First-principles data

r2SCANh run on Cd4SSe3 [Pm, No. 6], +1.6% isotropic strain within the (001) plane finished: calculated energy band gap = 1.59 eV
hybrid DFT (HSE06) run on Ti2CN [Pnnm, No. 58] finished: calculated energy band gap = 0.00 eV